Calculated properties

[PET-OMat-S+D3(BJ) (machine-learned potential)] Zr2Pt2AlBi (space group I-42d, #122): Voigt–Reuss–Hill shear modulus = 64.36 GPa, VRH Young's modulus = 167.5 GPa, elastic stiffness constant C11 = 218.8 GPa, elastic stiffness constant C12 = 103.4 GPa, elastic stiffness constant C13 = 100.6 GPa, elastic stiffness constant C33 = 217.5 GPa
[SevenNet-0 (machine-learned potential)] Ca4Bi3SbO14 (space group C2/m, #12): Voigt–Reuss–Hill shear modulus = 58.73 GPa, VRH Young's modulus = 149.7 GPa, Γ-point frequency of the computational cell's topmost phonon branch = 739.5 cm-1, excess enthalpy over a mechanical mixture of Imma Ca2Bi2O7 and Imma Ca2Sb2O7 = 7.757 meV per atom, Poisson's ratio (Voigt–Reuss–Hill average) = 0.275, longitudinal sound velocity v_l (polycrystalline) = 5.636 km/s
[MACE-MPA-0 (machine-learned potential)] LaY4Ag (space group P4/mmm, #123): Voigt–Reuss–Hill shear modulus = 20.47 GPa, VRH Young's modulus = 52.55 GPa, elastic stiffness constant C11 = 73.60 GPa, elastic stiffness constant C12 = 19.14 GPa, elastic stiffness constant C13 = 32.34 GPa, elastic stiffness constant C33 = 50.74 GPa
[MACE-MPA-0 (machine-learned potential)] Ir8Pt (space group I4/mmm): Voigt–Reuss–Hill shear modulus = 199.0 GPa, VRH Young's modulus = 513.9 GPa, elastic stiffness constant C11 = 681.8 GPa, elastic stiffness constant C12 = 244.6 GPa, elastic stiffness constant C13 = 298.9 GPa, elastic stiffness constant C33 = 645.9 GPa
[PET-OMat-S (machine-learned potential)] Fe3Pd5 (space group Cmmm): Voigt–Reuss–Hill shear modulus = 94.93 GPa, VRH Young's modulus = 214.1 GPa, Poisson's ratio (Voigt–Reuss–Hill average) = 0.128, longitudinal sound velocity v_l (polycrystalline) = 4.542 km/s, polycrystalline transverse sound velocity = 2.967 km/s, Debye temperature from elastic constants = 406.9 K
[PET-OMat-S (machine-learned potential)] Co5Ir7 (space group Cmmm, #65): Voigt–Reuss–Hill shear modulus = 155.1 GPa, VRH Young's modulus = 379.4 GPa, Γ-point frequency of the computational cell's topmost phonon branch = 231.3 cm-1, Poisson's ratio (Voigt–Reuss–Hill average) = 0.223, longitudinal sound velocity v_l (polycrystalline) = 4.997 km/s, polycrystalline transverse sound velocity = 2.984 km/s
[PET-OMAD-S (machine-learned potential)] PdSnS (space group P2_13, #198): Voigt–Reuss–Hill shear modulus = 39.57 GPa, VRH Young's modulus = 105.5 GPa, elastic stiffness constant C11 = 181.3 GPa, elastic stiffness constant C12 = 67.85 GPa, elastic stiffness constant C44 = 30.98 GPa, Poisson's ratio (Voigt–Reuss–Hill average) = 0.334
[PET-OMat-S+D3(BJ) (machine-learned potential)] Sb2SeTe2 (space group P2/m, #10): Voigt–Reuss–Hill shear modulus = 18.79 GPa, VRH Young's modulus = 46.79 GPa, Poisson's ratio (Voigt–Reuss–Hill average) = 0.245
[PET-OMat-S (machine-learned potential)] Ba2Sr2Bi2S (space group I4/mmm, #139): Voigt–Reuss–Hill shear modulus = 17.50 GPa, VRH Young's modulus = 43.64 GPa, elastic stiffness constant C11 = 70.63 GPa, elastic stiffness constant C12 = 6.27 GPa, elastic stiffness constant C13 = 10.58 GPa, elastic stiffness constant C33 = 62.48 GPa
[PET-MAD-S 1.6 (machine-learned potential)] YZrSe3 (space group P2_1/m, #11): Voigt–Reuss–Hill shear modulus = 34.94 GPa, VRH Young's modulus = 89.17 GPa, Poisson's ratio (Voigt–Reuss–Hill average) = 0.276, longitudinal sound velocity v_l (polycrystalline) = 4.454 km/s, polycrystalline transverse sound velocity = 2.478 km/s, Debye temperature from elastic constants = 283.5 K
[PET-OMAD-S (machine-learned potential)] Ba4Ca4Zn3Cd (space group Cm): Voigt–Reuss–Hill shear modulus = 9.65 GPa, VRH Young's modulus = 23.62 GPa, Γ-point frequency of the computational cell's topmost phonon branch = 172.8 cm-1, excess enthalpy over a mechanical mixture of Cmcm BaCaZn and Cmcm BaCaCd = 3.395 meV per atom, Poisson's ratio (Voigt–Reuss–Hill average) = 0.225, longitudinal sound velocity v_l (polycrystalline) = 2.671 km/s
[PET-OMat-S+D3(BJ) (machine-learned potential)] KGaSe2 (space group C2/c): Voigt–Reuss–Hill shear modulus = 8.94 GPa, VRH Young's modulus = 23.36 GPa, Poisson's ratio (Voigt–Reuss–Hill average) = 0.307, longitudinal sound velocity v_l (polycrystalline) = 2.887 km/s, polycrystalline transverse sound velocity = 1.524 km/s, Debye temperature from elastic constants = 165.5 K
[PET-OMat-S (machine-learned potential)] Mg3CdAsSe2I (space group P1, #1): Voigt–Reuss–Hill shear modulus = 13.78 GPa, VRH Young's modulus = 36.54 GPa, Γ-point frequency of the computational cell's topmost phonon branch = 300.2 cm-1, excess enthalpy over a mechanical mixture of I-4 Cd4AsSe2I and I-4 Mg4AsSe2I = -6.196 meV per atom, Poisson's ratio (Voigt–Reuss–Hill average) = 0.326, longitudinal sound velocity v_l (polycrystalline) = 3.771 km/s
[DFT-PBEsol] Sn2Si5C (space group I-4, #82): Voigt–Reuss–Hill shear modulus = 56.74 GPa, VRH Young's modulus = 141.5 GPa, elastic stiffness constant C11 = 149.5 GPa, elastic stiffness constant C12 = 62.34 GPa, elastic stiffness constant C13 = 68.86 GPa, elastic stiffness constant C33 = 139.3 GPa
[PET-OMat-S (machine-learned potential)] Mg2Sc3Ni2 (space group Cmmm): Voigt–Reuss–Hill shear modulus = 24.30 GPa, VRH Young's modulus = 63.74 GPa, Poisson's ratio (Voigt–Reuss–Hill average) = 0.312, longitudinal sound velocity v_l (polycrystalline) = 4.948 km/s, polycrystalline transverse sound velocity = 2.588 km/s, Debye temperature from elastic constants = 319.3 K
[DFT-PBEsol] SrGeF6 (space group Fm-3m): Voigt–Reuss–Hill shear modulus = 20.69 GPa, VRH Young's modulus = 55.03 GPa, elastic stiffness constant C11 = 140.4 GPa, elastic stiffness constant C12 = 10.62 GPa, elastic stiffness constant C44 = 7.17 GPa